Simulation summary

Within PBEsol, cubic RhPd7 [Fm-3m] is found to have a ν (Hill average) of 0.360, a speed of sound (longitudinal, polycrystalline) of 4.991 km/s, an aggregate shear-wave velocity VS of 2.333 km/s and a Debye characteristic temperature from elastic data of 321.5 K.